Formula & System & Method & Remark & lg of the substrate-to-substrate uptake rate ratio, Ru(0001) divided by TiO₂, T = 150 °C \\
\hline
clean ruthenium (0001) versus OH-terminated amorphous TiO₂ (4.1 OH/nm²) & initial uptake of bis(ethylcyclopentadienyl)ruthenium after the inhibitor acetylacetone (enol) (100 Pa; a layer with a one-molecule gap in each cell wherever it stays), partial pressure of the precursor: 10 Pa & transition-state theory on r²SCAN+rVV10 (no better than guessing on published processes) & this method missed its lab check on sticking probabilities; first steps on ideal surfaces, not a film's selectivity; one patch of a glass that a learned potential made; this approach missed its lab check on selectivity; uptake on Ru(0001) may be too high & 24.0 \\